Calculated properties

r2SCAN+rVV10 run on Cr adatom defect in free-standing monolayer MoSe₂ (2H phase) (remark: not checked against measurements) finished: E_form (neutral, bcc Cr reference) = 2.59 eV
r2SCAN+rVV10 run on Re_Mo point defect in suspended monolayer 2H-MoS₂ (remark: depends on the cell's size; a lower bound, as the guest's own compounds aren't counted; not checked against measurements) finished: E^f[D^0] at the Mo-rich limit, with hcp Re as the Re reservoir = 1.94 eV, E^f[D^0] at the S-rich limit, with hcp Re as the Re reservoir = -0.84 eV
r2SCAN+rVV10 run on Zr adatom defect in free-standing monolayer WS₂ (2H phase) (remark: the same atoms are lower as another defect; not checked against measurements) finished: neutral formation energy referenced to hcp Zr = 3.71 eV
r2SCAN+rVV10 run on Si-site N in free-standing WSi₂N₄ single layer (remark: not checked against measurements) finished: formation energy when neutral (from N2 gas and diamond-structure Si) = 9.54 eV
HSE06 run on adatom of Se on free-standing monolayer WSe2 (2H) under 2% biaxial compression (remark: not checked against measurements) finished: neutral defect formation energy relative to bulk Se = 1.45 eV, zero-charge formation energy in W-rich growth conditions = 2.41 eV, zero-charge formation energy in Se-rich growth conditions = 1.45 eV
HSE06 run on P-for-Se substitution in a suspended 2H Janus MoSSe monolayer (remark: not checked against measurements) finished: formation energy when neutral (from black P and solid Se) = 1.61 eV
HSE06 run on O on B's site beside Cl on N's site in free-standing monolayer h-BN (remark: the same atoms are lower as another defect; depends on the cell's size; a lower bound, as the guest's own compounds aren't counted; not checked against measurements) finished: E_f(q=0) under B-rich conditions with O and Cl from O₂ and Cl₂ gas, respectively = 4.81 eV, E_f(q=0) under N-rich conditions with O and Cl from O₂ and Cl₂ gas, respectively = 4.81 eV
rev-vdW-DF2 run on In-site Sn in free-standing InSe single layer (remark: a carrier spreads over the cell; not checked against measurements) finished: formation energy when neutral (from α-Sn and solid In) = 1.00 eV